Simulation summary

* WBr4 adsorbed on Si-terminated tetragonal WSi2(112): RPBE//rev-vdW-DF2 (remark: the same calculation in rev-vdW-DF2 missed its lab check on binding energies; the surface itself rearranges) harmonic Gibbs free energy of adsorption at 10 Pa and 200 °C -0.04 eV, harmonic Gibbs free energy of adsorption at 10 Pa and 300 °C 0.25 eV, harmonic Gibbs free energy of adsorption at 10 Pa and 400 °C 0.53 eV
* AlBrCl₂ adsorbed on Al-terminated γ-TiAl(110): RPBE//rev-vdW-DF2 (remark: the same calculation in rev-vdW-DF2 missed its lab check on binding energies) harmonic Gibbs free energy of adsorption at 10 Pa and 200 °C 0.09 eV, harmonic Gibbs free energy of adsorption at 10 Pa and 300 °C 0.35 eV, harmonic Gibbs free energy of adsorption at 10 Pa and 400 °C 0.61 eV
* cyclo[CH(SiH3)CHCHCHCH] adsorbed on Si-terminated C49-TiSi2(021) (axes a < c < b): optB88-vdW//rev-vdW-DF2 (remark: the same calculation in rev-vdW-DF2 missed its lab check on binding energies) harmonic Gibbs free energy of adsorption at 10 Pa and 200 °C 0.07 eV, harmonic Gibbs free energy of adsorption at 10 Pa and 300 °C 0.41 eV, harmonic Gibbs free energy of adsorption at 10 Pa and 400 °C 0.74 eV
* CH3CCH adsorbed on Al-terminated θ-CuAl2(001): rev-vdW-DF2 (remark: this method missed its lab check on binding energies) harmonic Gibbs free energy of adsorption at 10 Pa and 200 °C -0.94 eV, harmonic Gibbs free energy of adsorption at 10 Pa and 300 °C -0.68 eV, harmonic Gibbs free energy of adsorption at 10 Pa and 400 °C -0.43 eV
* Al(N(CH₃)₂)F₂ on the Al-terminated Al₃Ti(110) surface: RPBE//rev-vdW-DF2 (remark: the same calculation in rev-vdW-DF2 missed its lab check on binding energies) harmonic Gibbs free energy of adsorption at 10 Pa and 200 °C -0.10 eV, harmonic Gibbs free energy of adsorption at 10 Pa and 300 °C 0.18 eV, harmonic Gibbs free energy of adsorption at 10 Pa and 400 °C 0.47 eV
* ZnI₂* on Cu(111): rev-vdW-DF2 (remark: this method missed its lab check on binding energies; an adsorbate has partly split; close to its periodic image, so may depend on the cell's size; some starts fell apart, so it may be short-lived) harmonic Gibbs free energy of adsorption at 10 Pa and 200 °C -0.72 eV, harmonic Gibbs free energy of adsorption at 10 Pa and 300 °C -0.48 eV, harmonic Gibbs free energy of adsorption at 10 Pa and 400 °C -0.25 eV
* AlH₃(N(CH₃)₃) on the Al/Rh-terminated RhAl(110) surface: optB88-vdW//rev-vdW-DF2 (remark: the same calculation in rev-vdW-DF2 missed its lab check on binding energies) harmonic Gibbs free energy of adsorption at 10 Pa and 200 °C -1.72 eV, harmonic Gibbs free energy of adsorption at 10 Pa and 300 °C -1.46 eV, harmonic Gibbs free energy of adsorption at 10 Pa and 400 °C -1.20 eV
* Ru(CO)₅ adsorbed on the Al-terminated RuAl(100) surface: optB88-vdW//rev-vdW-DF2 (remark: the same calculation in rev-vdW-DF2 missed its lab check on binding energies) harmonic Gibbs free energy of adsorption at 10 Pa and 200 °C -0.63 eV, harmonic Gibbs free energy of adsorption at 10 Pa and 300 °C -0.31 eV, harmonic Gibbs free energy of adsorption at 10 Pa and 400 °C 0.01 eV
* CH₃NH₂ adsorbed on the ScSi (010) face terminated by scandium and silicon (c axis shortest, b axis longest): RPBE//rev-vdW-DF2 (remark: the same calculation in rev-vdW-DF2 missed its lab check on binding energies; the program warned about an electronic state) harmonic Gibbs free energy of adsorption at 10 Pa and 200 °C 0.53 eV, harmonic Gibbs free energy of adsorption at 10 Pa and 300 °C 0.77 eV, harmonic Gibbs free energy of adsorption at 10 Pa and 400 °C 1.00 eV
* Co(CO)₄* on Co(0001): RPBE//rev-vdW-DF2 (remark: the same calculation in rev-vdW-DF2 missed its lab check on binding energies; a ligand is bound by another atom than usual) harmonic Gibbs free energy of adsorption at 10 Pa and 200 °C 0.43 eV, harmonic Gibbs free energy of adsorption at 10 Pa and 300 °C 0.76 eV, harmonic Gibbs free energy of adsorption at 10 Pa and 400 °C 1.08 eV
* CO adsorbed on Si-terminated hexagonal MoSi2(10-11): RPBE//rev-vdW-DF2 (remark: the same calculation in rev-vdW-DF2 missed its lab check on binding energies) harmonic Gibbs free energy of adsorption at 10 Pa and 200 °C 0.21 eV, harmonic Gibbs free energy of adsorption at 10 Pa and 300 °C 0.44 eV, harmonic Gibbs free energy of adsorption at 10 Pa and 400 °C 0.67 eV
* BH₂OC(CH₃)(CHC(CH₃)(O)) on Mo(111): RPBE//rev-vdW-DF2 (remark: the same calculation in rev-vdW-DF2 missed its lab check on binding energies) harmonic Gibbs free energy of adsorption at 10 Pa and 200 °C 0.16 eV, harmonic Gibbs free energy of adsorption at 10 Pa and 300 °C 0.46 eV, harmonic Gibbs free energy of adsorption at 10 Pa and 400 °C 0.76 eV
* Ir(MeCp)(chd) adsorbed on Ir(211), chd: 1,3-cyclohexadiene: r²SCAN+rVV10//rev-vdW-DF2 (remark: the same calculation in rev-vdW-DF2 missed its lab check on binding energies; some starts fell apart, so it may be short-lived) harmonic Gibbs free energy of adsorption at 10 Pa and 200 °C -4.12 eV, harmonic Gibbs free energy of adsorption at 10 Pa and 300 °C -3.80 eV, harmonic Gibbs free energy of adsorption at 10 Pa and 400 °C -3.48 eV
* Al(CH₃)₂Cl/NiAl(110) with mixed Al/Ni termination: optB88-vdW//rev-vdW-DF2 (remark: the same calculation in rev-vdW-DF2 missed its lab check on binding energies) harmonic Gibbs free energy of adsorption at 10 Pa and 200 °C 0.11 eV, harmonic Gibbs free energy of adsorption at 10 Pa and 300 °C 0.38 eV, harmonic Gibbs free energy of adsorption at 10 Pa and 400 °C 0.64 eV
* AlH₂(hfac)* on Rh(111), hfac: hexafluoroacetylacetonate: rev-vdW-DF2 (remark: this method missed its lab check on binding energies; some starts fell apart, so it may be short-lived) harmonic Gibbs free energy of adsorption at 10 Pa and 200 °C -1.58 eV, harmonic Gibbs free energy of adsorption at 10 Pa and 300 °C -1.26 eV, harmonic Gibbs free energy of adsorption at 10 Pa and 400 °C -0.95 eV
* RuOF4 adsorbed on Ru(0001): r²SCAN+rVV10//rev-vdW-DF2 (remark: the same calculation in rev-vdW-DF2 missed its lab check on binding energies) harmonic Gibbs free energy of adsorption at 10 Pa and 200 °C -4.07 eV, harmonic Gibbs free energy of adsorption at 10 Pa and 300 °C -3.80 eV, harmonic Gibbs free energy of adsorption at 10 Pa and 400 °C -3.53 eV
* AlCl2F adsorbed on Al/Co-terminated CoAl(110): RPBE//rev-vdW-DF2 (remark: the same calculation in rev-vdW-DF2 missed its lab check on binding energies; some starts fell apart, so it may be short-lived) harmonic Gibbs free energy of adsorption at 10 Pa and 200 °C 0.19 eV, harmonic Gibbs free energy of adsorption at 10 Pa and 300 °C 0.45 eV, harmonic Gibbs free energy of adsorption at 10 Pa and 400 °C 0.71 eV
* adsorbed cyclo[CH₂CH₂CH₂CH₂CH₂] on the Si-terminated CoSi₂(111) surface: optB88-vdW//rev-vdW-DF2 (remark: the same calculation in rev-vdW-DF2 missed its lab check on binding energies) harmonic Gibbs free energy of adsorption at 10 Pa and 200 °C 0.65 eV, harmonic Gibbs free energy of adsorption at 10 Pa and 300 °C 0.88 eV, harmonic Gibbs free energy of adsorption at 10 Pa and 400 °C 1.10 eV
* adsorbed HCl on Ni–Si-terminated NiSi(010) (lattice constants ordered b < a < c): rev-vdW-DF2 (remark: this method missed its lab check on binding energies) harmonic Gibbs free energy of adsorption at 10 Pa and 200 °C 0.71 eV, harmonic Gibbs free energy of adsorption at 10 Pa and 300 °C 0.90 eV, harmonic Gibbs free energy of adsorption at 10 Pa and 400 °C 1.09 eV
* SiH2F2 adsorbed on Si-terminated TaSi2(10-12): rev-vdW-DF2 (remark: this method missed its lab check on binding energies) harmonic Gibbs free energy of adsorption at 10 Pa and 200 °C 0.45 eV, harmonic Gibbs free energy of adsorption at 10 Pa and 300 °C 0.71 eV, harmonic Gibbs free energy of adsorption at 10 Pa and 400 °C 0.97 eV
* Ti(CH3)2Cp2 adsorbed on Si-terminated TiSi(210) (axes b < c < a): optB88-vdW//rev-vdW-DF2 (remark: the same calculation in rev-vdW-DF2 missed its lab check on binding energies) harmonic Gibbs free energy of adsorption at 10 Pa and 200 °C 0.19 eV, harmonic Gibbs free energy of adsorption at 10 Pa and 300 °C 0.46 eV, harmonic Gibbs free energy of adsorption at 10 Pa and 400 °C 0.74 eV
* adsorbate cyclo[CH₂CH₂CH₂CH₂CH₂] on a CoSi(100) slab with Co and Si both in the terminating layer: optB88-vdW//rev-vdW-DF2 (remark: the same calculation in rev-vdW-DF2 missed its lab check on binding energies) harmonic Gibbs free energy of adsorption at 10 Pa and 200 °C 0.46 eV, harmonic Gibbs free energy of adsorption at 10 Pa and 300 °C 0.70 eV, harmonic Gibbs free energy of adsorption at 10 Pa and 400 °C 0.93 eV
* adsorbed cyclo[CH₂CH₂CH₂CH₂CH₂] on the Si-terminated Mo₃Si(110) surface: optB88-vdW//rev-vdW-DF2 (remark: the same calculation in rev-vdW-DF2 missed its lab check on binding energies) harmonic Gibbs free energy of adsorption at 10 Pa and 200 °C 0.60 eV, harmonic Gibbs free energy of adsorption at 10 Pa and 300 °C 0.83 eV, harmonic Gibbs free energy of adsorption at 10 Pa and 400 °C 1.06 eV
* H₂ on Si-terminated RhSi(011) (MnP prototype, axes b < a < c): rev-vdW-DF2 (remark: this method missed its lab check on binding energies) harmonic Gibbs free energy of adsorption at 10 Pa and 200 °C 0.66 eV, harmonic Gibbs free energy of adsorption at 10 Pa and 300 °C 0.79 eV, harmonic Gibbs free energy of adsorption at 10 Pa and 400 °C 0.93 eV
* CH₃F adsorbed on Si-terminated IrSi(011) (axes b < a < c): optB88-vdW//rev-vdW-DF2 (remark: the same calculation in rev-vdW-DF2 missed its lab check on binding energies) harmonic Gibbs free energy of adsorption at 10 Pa and 200 °C 0.68 eV, harmonic Gibbs free energy of adsorption at 10 Pa and 300 °C 0.89 eV, harmonic Gibbs free energy of adsorption at 10 Pa and 400 °C 1.08 eV
* atomic Cl adsorbed on Ni-terminated δ-Ni2Si(100) (axes b < a < c): optB88-vdW//rev-vdW-DF2 (remark: the same calculation in rev-vdW-DF2 missed its lab check on binding energies) harmonic Gibbs free energy of adsorption at 10 Pa and 200 °C -2.51 eV, harmonic Gibbs free energy of adsorption at 10 Pa and 300 °C -2.30 eV, harmonic Gibbs free energy of adsorption at 10 Pa and 400 °C -2.09 eV
* Al(C₂H₅)Br₂/Al₃Sc(111) with mixed Al/Sc termination: RPBE//rev-vdW-DF2 (remark: the same calculation in rev-vdW-DF2 missed its lab check on binding energies; some starts fell apart, so it may be short-lived) harmonic Gibbs free energy of adsorption at 10 Pa and 200 °C 0.44 eV, harmonic Gibbs free energy of adsorption at 10 Pa and 300 °C 0.71 eV, harmonic Gibbs free energy of adsorption at 10 Pa and 400 °C 0.98 eV
* CH₃CH₂OH* on W(110): optB88-vdW//rev-vdW-DF2 (remark: the same calculation in rev-vdW-DF2 missed its lab check on binding energies) harmonic Gibbs free energy of adsorption at 10 Pa and 200 °C 0.20 eV, harmonic Gibbs free energy of adsorption at 10 Pa and 300 °C 0.44 eV, harmonic Gibbs free energy of adsorption at 10 Pa and 400 °C 0.68 eV
* CH3CH2CH3 adsorbed on Al/Ir-terminated IrAl(110): rev-vdW-DF2 (remark: this method missed its lab check on binding energies) harmonic Gibbs free energy of adsorption at 10 Pa and 200 °C 0.72 eV, harmonic Gibbs free energy of adsorption at 10 Pa and 300 °C 0.93 eV, harmonic Gibbs free energy of adsorption at 10 Pa and 400 °C 1.15 eV
* Al(N(CH₃)₂)(CH₃)₂ on the Al-terminated Al₃Ta(110) surface: optB88-vdW//rev-vdW-DF2 (remark: the same calculation in rev-vdW-DF2 missed its lab check on binding energies; some starts fell apart, so it may be short-lived) harmonic Gibbs free energy of adsorption at 10 Pa and 200 °C -0.39 eV, harmonic Gibbs free energy of adsorption at 10 Pa and 300 °C -0.07 eV, harmonic Gibbs free energy of adsorption at 10 Pa and 400 °C 0.24 eV
* CH3 adsorbed on Si/Ti-terminated Ti5Si3(0001): optB88-vdW//rev-vdW-DF2 (remark: the same calculation in rev-vdW-DF2 missed its lab check on binding energies; the program warned about an electronic state) harmonic Gibbs free energy of adsorption at 10 Pa and 200 °C -1.84 eV, harmonic Gibbs free energy of adsorption at 10 Pa and 300 °C -1.59 eV, harmonic Gibbs free energy of adsorption at 10 Pa and 400 °C -1.33 eV